{"formula": "pristine Mo(110)", "case": "Pt atom (bonded to 4 C, and to 4 Mo of the surface) of intact adsorbed Pt(MeCp)Me3, at a coverage of 0.89/nm²", "xc": "RPBE ΔSCF on r2SCAN+rVV10 geometries", "remark": "its lab check passed, but had no case like this; partly dissociated, with a bond stretched by over 18%; its calibration, in a metal, may not carry over; less sure for a transition metal in a compound", "core-level Pt 4f7/2 binding energy (from the Fermi level, calibrated to one measured line) [eV]": 72.71}
{"formula": "bare Pt(111)", "case": "surface Pt atom (bonded to 9 Pt, and to N of the adsorbate; 0.2 Å above the adsorbate-free surface's top heavy atom) beside reacted SiMe3(NHSiMe3) (split into C5H16NSi2 (on Pt) and CH3 (on Pt)), coverage 0.94 per nm²", "xc": "PBEsol ΔSCF on r2SCAN+rVV10 geometries", "remark": "its lab check passed, but had no case like this; other products may be lower", "core-level Pt 4f7/2 binding energy (from the Fermi level, calibrated to one measured line) [eV]": 71.19, "core-level Pt 4f7/2 binding-energy shift (relative to the substrate's own line) [eV]": 0.13}